Calculated properties

Within HSE06+D3(BJ), NaS2TaO7 in Cmcm is found to have a reflectance (589 nm) of 9.610 %, an index of refraction n for 589 nm light of 1.899, a 589 nm extinction coefficient of 0.000, an index of refraction n for 193 nm light of 2.194 and a 193 nm extinction coefficient of 1.513.